1. sulfur at the Σ5 (310)[001] symmetric tilt grain boundary in fcc silver, one solute atom per 1.07 nm²: DFT-r2SCAN (remark: this method missed its lab check) lowest segregation energy, referenced to a substitutional site in bulk Ag (negative values favour segregation) -0.56 eV